Calculated properties

antifluorite Na2Se [Fm-3m], Sr substituting for Na, 1 in 32
functional: DFT-PBE
remark: doubtful: the moment doesn't fit the electron count, so bands are partly filled on this k-mesh
net spin moment of the cell: 0.742 μB
largest spin moment on one atom: 0.008 μB

silver monoiodide [No. 119], neutral Li at an interstitial site (Li$_{\mathrm{i}}$), biaxially strained by +3% in the (001) plane, cell of 32 atoms
functional: optB86b-vdW
remark: doubtful: the moment doesn't fit the electron count, so bands are partly filled on this k-mesh
net spin moment of the cell: 0.749 μB
largest spin moment on one atom: 0.137 μB

ScCl3 [R-3], Te substituting for Cl, under +1.5% of biaxial strain in the (0001) plane, 1 in 24
functional: PBE+D3(BJ)
net spin moment of the cell: 1 μB
largest spin moment on one atom: 0.457 μB

stannite-type copper iron tin selenide, neutral Sn-site vacancy (V$_{\mathrm{Sn}}$), 32-site supercell
functional: DFT-PBEsol
remark: doubtful
net spin moment of the cell: 0.857 μB

Ge$_2$SiN$_4$ [No. 160], neutral Ge-site vacancy (V$_{\mathrm{Ge}}$) (6-fold site), 28-site supercell
functional: DFT-PBE
remark: doubtful
net spin moment of the cell: 4 μB
largest spin moment on one atom: 0.479 μB

ordered Ba$_{0.5}$Sr$_{0.5}$TiO$_3$ [No. 107], neutral Ba-site vacancy (V$_{\mathrm{Ba}}$), 40-site supercell
functional: optB88-vdW
remark: doubtful: the moment doesn't fit the electron count, so bands are partly filled on this k-mesh
net spin moment of the cell: 0.831 μB
largest spin moment on one atom: 0.051 μB

ordered Sc$_{0.25}$In$_{0.25}$Al$_{0.5}$N [No. 82], Cd-for-Al substitution (Cd$_{\mathrm{Al}}$) (site 1 of 2), -1% equibiaxial strain parallel to (001), Cd doping level 25%
functional: rSCAN
net spin moment of the cell: 1 μB
largest spin moment on one atom: 0.162 μB

ilmenite-type lithium metatantalate [No. 148], W-for-Ta substitution (W$_{\mathrm{Ta}}$), 12.5% W-doped
functional: DFT-PBE
net spin moment of the cell: 0.998 μB
largest spin moment on one atom: 0.640 μB

Mo4S5Se3 [P3m1], neutral Se-on-Mo antisite (site 4 of 4), 36-atom cell
functional: DFT-PBEsol
remark: doubtful
net spin moment of the cell: 0.166 μB
largest spin moment on one atom: 0.051 μB

corundum-type gallia, N-for-O substitution (N$_{\mathrm{O}}$), 4.17% N-doped
functional: AM05
net spin moment of the cell: 0.999 μB
largest spin moment on one atom: 0.503 μB

ordered Sn$_{1.5}$GeSi$_{0.5}$N$_4$ [No. 44], Ga-for-Ge substitution (Ga$_{\mathrm{Ge}}$), 1 out of 4
functional: DFT-r2SCAN
remark: doubtful
net spin moment of the cell: 0.374 μB
largest spin moment on one atom: 0.058 μB

ordered AgAl$_{0.5}$Ga$_{0.5}$Te$_2$ [No. 82], Co-for-Al substitution (Co$_{\mathrm{Al}}$), 1 out of 4
functional: DFT-PBE
net spin moment of the cell: 2.002 μB
largest spin moment on one atom: 1.686 μB